Calculated properties

r²SCAN+rVV10 predicts that tricarbonyl(trimethylenemethane)ruthenium adsorbed on a full inhibitor layer of aniline (bound by aniline → C6H6N* + ½ H2; 3.7 per nm²), less one molecule per cell, on bare Cu(110) slab (surface cell area 1.08 nm²) has a shortest distance from the molecule's O to the surface's Cu of 2.32 Å, a height of the precursor's Ru above the undisturbed layer's top heavy atom of -0.2 Å and a net Bader charge of the adsorbed molecule of -0.07 e.